Simulation summary

r2SCAN run on alpha-quartz O2Si (space group P3221), technetium-for-silicon substitution (TcSi), net magnetization 2 μB (q = +1), 1 μB (q = 0) (remark: the spin is unsure; such values missed their lab check) finished: energy released on relaxing charge state +1 from the equilibrium geometry of charge state 0 to its own = 1.16 eV, Huang-Rhys parameter for charge state +1, from the relaxed geometry of charge state 0 = 34, accepting-mode phonon energy ħΩ for charge state +1, along the +1/0 configuration coordinate = 26 meV, energy released on relaxing charge state 0 from the equilibrium geometry of charge state +1 to its own = 1.20 eV, Huang-Rhys parameter for charge state 0, from the relaxed geometry of charge state +1 = 30, accepting-mode phonon energy ħΩ for charge state 0, along the +1/0 configuration coordinate = 31 meV